Simulation summary

Q: What does r2SCAN give for AgHg2InSeS3 in Cm?
A: The max. Γ phonon freq. (computed cell) is 312.3 cm^-1 and the energy of mixing ΔE_mix (reference states: AgHg2InS4 and AgHg2InSe4, both in space group Cm) is 2.524 meV/atom.

Task: estimate the PBEsol result for ordered CdS0.2Te0.8 in Imm2.
Answer: max. Γ phonon freq. (computed cell) 260.4 cm^-1